DFT results

theta-NTa (space group P-6m2), Sn-on-Ta substitution neighboring a Ta vacancy, in the lowest form on its migration path | DFT (PBEsol) (remark: not checked against measurements) | local magnetic moment on the solute atom 0.0 Bohr magnetons | defect-induced magnetic moment change ΔM 0.0 Bohr magnetons
bcc Fe (space group Im-3m), Ir on Fe's site | DFT (PBEsol) | local magnetic moment on the solute atom 0.5 Bohr magnetons | defect-induced magnetic moment change ΔM -0.3 Bohr magnetons